First-principles data

Au4 Mg1 P2 in P4_2/mnm, No. 136; rSCAN; mean density of states in a window of roughly ±0.4 eV centred on E_F: 0.152 states/eV per atom